Computed values

| Crystal | Symmetry | Case | Theory | Magnetic moment of Si (in the lowest state) [μB] | Relaxation volume (in the lowest state) [Å³] | Shortest Si-Al distance (in the lowest state) [Å] | Shortest Si-Ta distance (in the lowest state) [Å] |
|---|---|---|---|---|---|---|---|
| Ta2AlC | P63/mmc | Si migration by the interstitial mechanism | r2SCAN meta-GGA | 0 | 9.4 | 2.33 | 2.76 |